At the MACE-MPA-0 (machine-learned potential) level, TaWCN (space group Pmm2, orthorhombic) shows a wavenumber of the lowest-lying optical phonon at the Brillouin zone centre (negative if imaginary) of 65.83 cm-1.

At the DFT-PBEsol level, Ge₄SiC₃ (space group P3m1, trigonal) shows a formation energy per atom of 1.1 eV atom⁻¹.

According to r2SCAN+rVV10, InB₅P₆ (space group Amm2, orthorhombic) has a DOS within ~0.4 eV of EF of 0.086 states/eV per atom.

At the DFT-r2SCAN level, niobium sulfide (Nb₂S₅) (space group P2/m, monoclinic) (remark: doubtful: it includes the strain energy of another functional's geometry) shows a formation energy per atom of -0.7 eV atom⁻¹.

At the DFT-r2SCAN level, Ge₃C (space group P6₃mc, hexagonal) shows a DOS within ~0.2 eV of EF of 0.132 states/eV per atom.

At the PET-OMat-S (machine-learned potential) level, mercury zinc telluride (HgZn₄Te₅) (space group I-4, tetragonal) (remark: without LO-TO splitting) shows a maximum zone-center phonon frequency (no LO-TO splitting) of 169 cm-1.

At the DFT-PBE level, lanthanum carbide (La₂C₃) (space group I-43d, cubic) ((001) biaxial strain, ε = +1.6%) shows a volumetric mass density of 5.941 g cm⁻³, an average nearest-neighbour interatomic distance of 1.867 angstrom, a minimum first-shell coordination distance d_min of La of 2.677 angstrom, a maximum first-shell bond length around lanthanum of 3.051 angstrom and a (001) out-of-plane strain of -0.980 %. As measured, unstrained La2C3 (I-43d) has a density of 6.08 g/cm³.

At the DFT-PBEsol level, intermetallic NiZnGa₄ (space group C2/m, monoclinic) ((001) biaxial strain, ε = -2.25%) shows a DOS within ~0.2 eV of EF of 0.320 states/eV per atom and a ⟨σ∥⟩ (tension positive) of -3.500 GPa.

According to mBJ, gallium aluminum nitride (GaAl₇N₈) (space group Cm, monoclinic) has an effective mass of electrons of 0.33 m0.

At the r2SCAN+rVV10 level, NbSi₂C₃ (space group P3m1, trigonal) shows a DOS within ~0.2 eV of EF of 0.347 states/eV per atom.

At the MACE-MPA-0+D3(BJ) (machine-learned potential) level, In4SeS3 (space group P-3m1) (P-3m1 order with 17% unlike pairs) shows an atomic volume of 28 Å3/atom.

According to rSCAN, alpha-Ti (space group P6₃/mmc, hexagonal) has a DOS within ~0.2 eV of EF of 0.846 states/eV per atom.